Simulation summary

SrSeO3 (Pnma) by r2SCAN+rVV10 => magnetization M 0.0 μB/atom
monoclinic La12OCl34 (Pm) by r2SCAN meta-GGA => magnetization M 0.0 μB/atom
Rb5Ba3WSb3O16 (P1) by HSE06 hybrid DFT => calculated minimum direct band gap 4.81 eV, calculated band gap with SOC 4.81 eV
Ag32O15N16TeS8 (P1) by r2SCANh => calculated band gap with SOC 1.57 eV, ρ 6.47 g/cc, formation energy with respect to competing phases 427 meV per atom